Simulation summary

m-Hf₀.₅Zr₀.₅O₂ (111) slab in vacuum (P21/c, 5 cation layers), alternating Hf and Zr planes, 3 NH₃ adsorbed per 49 Å² cell on each surface; LDA on r²SCAN+rVV10 geometries (remark: not checked against measurements; sensitive to the arrangement of H); magnitude of the vacuum-level step across the film: 0.55 eV
m-ZrO₂ (1̄11) slab in vacuum (P21/c, 2 cation layers), H₂O coverage of 4 per 44 Å² on each side; LDA on r²SCAN+rVV10 geometries (remark: not checked against measurements; some molecules are loosely bound and turn easily; sensitive to the arrangement of H); magnitude of the vacuum-level step across the film: 0.00 eV
t-HfO₂ (101) slab in vacuum (P42/nmc, 3 cation layers), indexed in a 3.6 × 3.6 × 5.2 Å basis, double-sided H₂O adsorption, 4 per side per 45 Å² cell; r²SCAN on r²SCAN+rVV10 geometries (remark: not checked against measurements; it may have no barrier to the lower form; sensitive to the arrangement of H; only metastable); magnitude of the vacuum-level step across the film: 0.00 eV
self-standing TiO₂(001) film of 6 cationic layers derived from the bulk brookite structure, indexed in a 9.2 × 5.4 × 5.1 Å basis, double-sided HF adsorption, 5 per side per 50 Å² cell; r²SCAN on r²SCAN+rVV10 geometries (remark: not checked against measurements; some molecules are loosely bound and turn easily; sensitive to the arrangement of H); magnitude of the vacuum-level step across the film: 0.00 eV
unsupported 8-cation-layer slab model of the (110) surface of cubic fluorite CeO₂ (Fm-3m), HF coverage of 2 per 42 Å² on each side; LDA on r²SCAN+rVV10 geometries (remark: not checked against measurements; sensitive to the arrangement of H); magnitude of the vacuum-level step across the film: 1.79 eV
β-Ga₂O₃ film (C2/m phase, (2̄01) orientation, free-standing, 6 cation layers), indexed using lattice parameters 12.2, 3.0 and 5.8 Å, 2×1 simulation cell, 1 NH₃ per 45 Å² added to each of the two surfaces; LDA on r²SCAN+rVV10 geometries (remark: not checked against measurements; sensitive to the arrangement of H); magnitude of the vacuum-level step across the film: 0.04 eV
free-standing wurtzite (P6_3mc) AlN(101̄0) slab with 6 cation layers, 2×1 supercell, 2 H₂O adsorbed on each surface per 31 Å² cell; PBEsol on r²SCAN+rVV10 geometries (remark: not checked against measurements; sensitive to the arrangement of H); magnitude of the vacuum-level step across the film: 0.00 eV
8-cation-layer α-Al₂O₃(0001) slab (corundum, R3̄c) in vacuum, indexed in a 4.8 × 4.8 × 13.0 Å basis, double-sided H₂O adsorption, 2 per side per 20 Å² cell; PBEsol on r²SCAN+rVV10 geometries (remark: not checked against measurements; some molecules are loosely bound and turn easily; sensitive to the arrangement of H); magnitude of the vacuum-level step across the film: 0.00 eV
6-cation-layer rutile (P42/mnm) SnO₂(100) slab in vacuum, 2×1 supercell, 2 HF adsorbed on each surface per 30 Å² cell; PBEsol on r²SCAN+rVV10 geometries (remark: not checked against measurements; sensitive to the arrangement of H); magnitude of the vacuum-level step across the film: 0.00 eV